FeAuO$_4$ [I4$_1$md, #109]
functional: r2SCAN+U
pressure coefficient of the band gap dE_g/dP: 15.2 meV/GPa
calculated volume deformation potential of the band gap a$_V$: -3.08 eV
calculated rate of change of the minimum vertical gap with the natural logarithm of volume: -3.69 eV
slope of ln(magnetic moment) vs. ln(volume): 0.14
bulk modulus B: 203 GPa

Rb2PbGeO4 [Pmmn]
functional: r2SCAN shifted to the HSE06 gap
direct absorption onset at α = 1 μm⁻¹: 4.48 eV
calculated onset energy in excess of the band gap E$_g$: 0.01 eV
direct absorption onset at α = 10 μm⁻¹: 4.64 eV
α$_{direct}$ at λ = 589 nm: 0.00 per μm
ideal solar conversion efficiency of a 0.5 micron thick PV cell without phonon-assisted absorption: 0.0 %